Simulation summary

a free-standing (101) film of 8 cation layers cut from polar orthorhombic (Pca21) HfO2, polar axis c, with 5 H2O taken up on each face per 36 Å² cell
functional: one-shot HSE06 on r²SCAN+rVV10 orbitals and geometries
remark: this method missed its lab check; some molecules are loosely bound and turn easily; sensitive to the arrangement of H; the k-mesh can miss a band edge
IP (bulk VBM, P⁺ surface): 5.24 eV

cubic CoSi₂ (Fm3̄m), osmium impurity atoms dissolved, rich limits set by the pure elements or spontaneous vacancies, ignoring other compounds
functional: PBEsol on r²SCAN geometries
remark: the same calculation in r2SCAN missed its lab check; this route is in doubt
Q (V_Co mechanism, equilibrium, Co-rich, from the most stable site): 5.62 eV
equilibrium Ea for Co-vacancy-assisted diffusion from the ground-state site, Si-rich: 2.62 eV

low-cristobalite SiO₂(101) surface with 4.9 Cl per 100 Å², etch step (*O)SiCl3 + HF(g) → *OH + SiCl3F(g) (HF breaking the last Si-O back bond; once the site has reacted with 2 HCl), 1.63 nm² cell
functional: r²SCAN+rVV10
Si-F distance at the transition state (a bond that the reaction forms): 1.65 Å
O-H distance at the transition state (a bond that the reaction forms): 1.27 Å
scissile F–H bond length in the transition structure: 2.23 angstrom
scissile Si–O bond length in the transition structure: 1.78 angstrom
lower limit for the imaginary reaction-coordinate frequency of the activated complex: 430 1/cm

bilayer of WSiGeN4 (N-Ge-N-W-N-Si-N from the bottom) on WSiGeN4 (N-Si-N-W-N-Ge-N from the bottom) in AbBcBbA BcCaCcB stacking, sites lettered from the bottom, anions in capitals
functional: rev-vdW-DF2
remark: not checked against measurements
VBM relative to the vacuum level above: -5.047 eV
CB edge position vs. top vacuum level: -3.544 eV

Sb diffusion in bulk hcp Ru
functional: GGA-PBEsol
remark: the same calculation in r2SCAN missed its lab check
Ea (diffusion, incl. any defect formation): 5.01 eV

orthorhombic (Pca2_1) ZrO₂(001) ferroelectric capacitor with Ti-terminated TiN(111) electrodes at zero bias, 8 cation planes thick, rock-salt TiN strained to fit the film, abrupt single-domain model, polarization counted from cubic fluorite, with 1/2 F added for each outermost cation at its top interface, polarized toward the top interface, at the interface that the polarization points toward
functional: r²SCAN+rVV10
remark: not checked against measurements
areal density of Zr(film)–Ti(electrode) contacts: 25.0 per nm²
shortest contact distance between film Zr and electrode Ti atoms: 2.87 angstrom
mean separation of film Zr and electrode Ti atoms in contact across the interface: 3.33 angstrom

polar orthorhombic (Pca21) Hf0.5Zr0.5O2 with Ba on 6.25% of the cation sites and Nb on 12.5% of the cation sites, stress-free, one quasi-random Hf13Zr13Nb4Ba2O64 cell, single domain, axis 1 the long one and 3 along the polarization as counted from fluorite
functional: r²SCAN
remark: not checked against measurements
33 component of the piezoelectric stress tensor e: -1.61 C m⁻²
31 component of the piezoelectric stress tensor e: -2.97 C m⁻²
32 component of the piezoelectric stress tensor e: -2.46 C m⁻²
15 component of the piezoelectric stress tensor e: -0.43 C m⁻²
24 component of the piezoelectric stress tensor e: 0.60 C m⁻²

RP-structured Sr₄Hf₃O₁₀, (001) film at 0% biaxial strain, space group P21/c
functional: r²SCAN+rVV10
remark: not checked against measurements; the Ruddlesden-Popper cell can't hold tilts that may lower it
avg. bond distance for Sr: 2.654 angstrom
minimum bond length around Sr: 2.428 angstrom
effective CN of Sr atoms: 7.4
maximum Sr displacement from the ideal position: 0.16 angstrom
avg. bond distance for Hf: 2.076 angstrom
minimum bond length around Hf: 2.063 angstrom

Zn-doped Σ11 (332)[11̄0] symmetric tilt grain boundary in fcc Cu, one solute atom per 1.20 nm²
functional: r²SCAN
remark: only its sign was checked against measurements
Δ(2γ_int) per solute atom in the Rice-Wang model, solute at its most stable site on either fracture surface (negative = embrittling): -0.15 eV
solute-induced change in work of separation, with the solute at its most stable site on either fracture surface: -0.02 J/m2

beta-Si₃N₄, Si-site Re, charge +1, spin 1, about Cs symmetry, nucleus: N with 2 Si at 1.73 to 1.74 Å and 1 Re at 1.90 Å, 1.9 Å from the atom with the most spin, mean of 2 alike
functional: HSE
¹⁴N A-tensor eigenvalue of smallest magnitude: -2.78 MHz
¹⁴N HFC principal value Aii (second largest in magnitude): -4.45 MHz
A(¹⁴N) principal value (largest in magnitude): 5.33 MHz
core spin-polarisation contribution to the ¹⁴N Fermi contact term: -2.94 MHz

amorphous In-Ga-Zn oxide (In:Ga:Zn = 1:3:2), O atom (bonded to 2 In and 1 Ga at 1.83 to 2.15 Å), defect-free, quenched sample 6
functional: LAK on r²SCAN geometries
remark: such values missed their lab check; a learned potential made the glass
¹⁷O quadrupolar coupling constant C_Q: 6.19 MHz

a-In-Ga-O (cation ratio In:Ga = 1:2), Ga atom (bonded to 5 O; 3.92 Å from the defect) at interstitial H (charge -1; as a hydroxyl; nearest metals Ga at 2.5 Å, Ga at 2.6 Å, In at 2.7 Å, In at 3.2 Å and Ga at 3.2 Å)
functional: HSE06 on r²SCAN geometries
remark: such values missed their lab check; a learned potential made the glass; metals trap two of the electrons, and in HSE06 such forms are almost never as stable as charge +1
quadrupole interaction constant C_Q of the ⁷¹Ga nucleus: -18.2 MHz

a-Ga-Zn-O (cation ratio Ga:Zn = 1:1), Ga atom (with a share of the trapped electrons; neighbours O at 1.84, 1.97 and 1.98 Å; nearest metal Zn at 2.65 Å; 1.62 Å from the defect) at an O vacancy (charge 0; the missing O was bonded to 1 Ga and 3 Zn; nearest metals Zn at 1.6 Å, Ga at 1.6 Å, Zn at 1.8 Å, Ga at 3.0 Å and Zn at 3.0 Å)
functional: LAK on r²SCAN geometries
remark: such values missed their lab check; a learned potential made the glass
quadrupole interaction constant C_Q of the ⁷¹Ga nucleus: -24.6 MHz
electric field gradient asymmetry parameter: 0.57

BN (F-43m), interstitial H, net spin 1 μB at charge 0 and 0 μB at charge -1, in a metastable form at charge -1
functional: DD-r²SCAN
offset ΔQ of the potential energy curve minima for charge states 0 and -1: 0.89 amu^½ Å
largest atom displacement on changing charge state, 0/-1: 0.17 angstrom

Si dangling bond with three N back-bonds plus an added F atom near the interface between Si₃N₄ and the polar faces of GaN, 1.0 Å into the amorphous Si3N4 from interface 2, the N face, (000-1), of GaN against Si3N4
functional: r²SCAN
remark: one site in one model; shallow levels aren't counted; a lower structure may be missing; the carrier is trapped on other atoms nearby
stable charge state q at EF = EV (GaN): 1 e
equilibrium charge state with EF at the conduction band edge of GaN: 0.00 e

cubic CdTe (F4̄3m), in biaxial tension in (111), equal strains in the plane, free along its normal
functional: r²SCAN
mean in-plane Cauchy stress at a biaxial strain of 12%: 5.85 GPa
mean in-plane Cauchy stress at a biaxial strain of 14%: 6.25 GPa

decomposition of MoF₆* to MoF₅* + F* over silicon-terminated tetragonal MoSi₂(112) with preadsorbed hydrogen (7.3 atoms/nm²), 1.24 nm² cell
functional: r²SCAN+rVV10//rev-vdW-DF2
remark: the same calculation in rev-vdW-DF2 missed its lab check on clean surfaces' barriers; the layer rearranges into a higher form than its reference, and a lower one may exist; a ligand has nearly left the adsorbed molecule; the surface itself rearranges; the saddle is mainly another motion than the bond's breaking
forward activation barrier from the adsorbed reactant: 0.46 eV

anatase TiO₂, Ti-site Cu, net spin 3 μB at charge 0 and 2 μB at charge -1
functional: HSE
remark: the same atoms are lower as another defect; from an extrapolated curve; such values missed their lab check
Franck–Condon shift dFC in charge state 0, from the geometry of charge state -1: 1.08 eV
Huang–Rhys factor on the q = 0 potential energy surface, starting from the q = -1 structure: 26

gas-phase dissociative ionization e⁻ + ScEt2(OH) → ScEt(OH) + C2H5⁺ + 2 e⁻
functional: PBE0-D3(BJ)//ωB97X-D3(BJ)
remark: not checked against measurements
thermodynamic energy threshold E_thr at 0 K: 10.86 eV

cross-layer V_Te–C_Te complex in freestanding single-layer 2H-MoTe₂
functional: rev-vdW-DF2
remark: such values missed their lab check
transition level ε(0/+) measured from the VBM: -0.21 eV
transition level ε(0/+) measured down from the CBM: 1.32 eV
CTL (+1/0) w.r.t. vacuum: -5.29 eV
transition level ε(-/0) measured from the VBM: 1.06 eV
transition level ε(-/0) measured down from the CBM: 0.04 eV
CTL (0/-1) w.r.t. vacuum: -4.02 eV

layered hexagonal ZnO, held flat, with Y substituted on 12.5% of cation sites and 6.25% of cation sites left vacant for charge compensation, stress-free, one quasi-random Zn39Y6O48 cell
functional: HSE06 on r²SCAN+rVV10 geometries
remark: this method missed its lab check
calculated E_gap (counting any defect levels): 2.81 eV

amorphous 1:1:4 indium-gallium-zinc oxide, O atom (bonded to 4 Zn; 3.18 Å from the defect) at interstitial H (charge -1; as a hydroxyl; nearest metals Zn at 2.3 Å, Zn at 2.7 Å, Zn at 2.7 Å, Ga at 2.8 Å and In at 2.8 Å)
functional: LAK on r²SCAN geometries
remark: such values missed their lab check; a learned potential made the glass; metals trap two of the electrons, and in HSE06 such forms are almost never as stable as charge +1; includes a lasting rearrangement of the glass
¹⁷O quadrupolar coupling constant C_Q: -2.36 MHz

amorphous 3:2:1 indium-gallium-zinc oxide, O atom (of a hydroxyl; neighbours Ga at 1.86 Å (which has 4 O), In at 2.21 Å (6 O); H at 1.027 Å; 1.03 Å from the defect) at interstitial H (charge -1; as a hydroxyl; nearest metals Ga at 2.3 Å, Zn at 2.6 Å, In at 2.7 Å, Ga at 2.7 Å and Ga at 3.0 Å)
functional: LAK ΔSCF on r²SCAN geometries
remark: a learned potential made the glass; it may ionize in a larger cell; metals trap two of the electrons, and in HSE06 such forms are almost never as stable as charge +1; without the cell's charged background, about 0.2 eV higher per unit of positive charge
O 1s XPS binding energy shift vs. the mean over O atoms in the defect-free film: 1.22 eV

bare Au(111), ordered monolayer of the phosphonic acid C18H39O3P (R-PO(OH)2 → RPO3* + H2, R = octadecyl), 3.43 molecules per nm², 1 per cell
functional: r²SCAN+rVV10 on rev-vdW-DF2 geometries
remark: not checked against measurements; without the herringbone reconstruction
per-molecule reaction energy ΔEr (from the uncoated surface and gaseous reactant, ΔEr < 0 favorable): -0.20 eV
bare-surface work function Φ0: 5.28 eV

a-Ga-Zn-O (cation ratio Ga:Zn = 2:1), O atom (bonded to 2 Ga and 1 Zn; 2.62 Å from the defect) at interstitial H (charge -1; as H on metal; nearest metals Ga at 1.6 Å, Ga at 2.5 Å, Zn at 2.6 Å, Ga at 2.9 Å and Ga at 3.1 Å)
functional: HSE06 on r²SCAN geometries
remark: such values missed their lab check; a learned potential made the glass; usually not the lowest form at this charge
¹⁷O quadrupolar coupling constant C_Q: 5.70 MHz

orthorhombic TiSi (Pnma), indium impurity atoms dissolved, rich limits set by the pure elements or spontaneous vacancies, ignoring other compounds
functional: optB86b-vdW on r²SCAN geometries
remark: the same calculation in r2SCAN missed its lab check
equilibrium Ea for Si-vacancy-assisted diffusion from the ground-state site, Ti-rich: 4.11 eV
Q (V_Si mechanism, equilibrium, Si-rich, from the most stable site): 5.65 eV

cubic Mo (Im3̄m), Si-F complex (substitutional Si and off-center substitutional F on two Mo sites), 108-site supercell, 2.65 Å apart, on lattice sites 2.73 Å apart, sharing no host neighbours, F beside 4 Mo
functional: PBEsol on rescaled r²SCAN geometries
remark: the same calculation in r2SCAN missed its lab check on indium's pairs in Cu and Ag; may include binding to the vacancy beside F
Eb (positive if bound): 0.328 eV

zinc-blende Si₀.₅Ge₀.₅ (F4̄3m), Si-site Hg, an ordered alloy, charge -1, spin 1/2, about Cs symmetry, nucleus: Si with 4 Ge at 2.39 to 2.41 Å, 6.15 Å from the atom with the most spin, mean of 2 alike
functional: PBEsol on HSE06 geometries
remark: sensitive to the k-mesh
spin-up minus spin-down electron count in the atom's Voronoi cell: 0.027 electrons

4H-SiC (P63mc), Sc on Si's site, 4H polytype, charge -1, on the Si site with 4 C at 1.88 to 1.89 Å, atom: C with 3 Si at 1.82 to 1.83 Å and 1 Sc at 2.11 Å, 2.1 Å from the defect
functional: PBEsol ΔSCF on r²SCAN geometries
remark: such values missed their lab check
C 1s XPS chemical shift vs. the equivalent site in the defect-free crystal: -1.33 eV
C 1s core-level binding energy shift relative to the average over C sites in the perfect crystal: -1.36 eV

HfO₂ (polar orthorhombic, No. 29) doped with La and V on 9.38% and 9.38% of the cation sites respectively, stress-free, one quasi-random Hf26La3V3O64 cell, single domain, axis 1 the long one and 3 along the polarization as counted from fluorite
functional: DFT-LDA
remark: not checked against measurements
stiffness matrix element C44: 73 GPa
stiffness matrix element C55: 46 GPa
stiffness matrix element C66: 91 GPa

corundum (Al₂O₃), H–Hf complex (Hᵢ–Hf_Al), charge -1, spin 1/2, about C1 symmetry, nucleus: Hf with 1 H at 1.76 Å and 6 O at 2.07 to 2.21 Å, part of the defect and with the most spin
functional: HSE
remark: hardly checked against measurements for such a metal; the orbital term is left out, and may be large; the isotropic part lacks core polarization
¹⁷⁷Hf isotropic hyperfine parameter a_iso: -90.3 MHz
dipolar ¹⁷⁷Hf hyperfine coupling constant T (A∥ = a_iso + 2T): 17.4 MHz

*CH₃N(CH₃)CH₂CHNCH₂ → *CH₃N(CH₃)CH₂CHNCH + *H on NiAl(100) (Al-terminated)
functional: r²SCAN+rVV10//rev-vdW-DF2
remark: the same calculation in rev-vdW-DF2 missed its lab check
forward activation barrier from the adsorbed reactant: 0.35 eV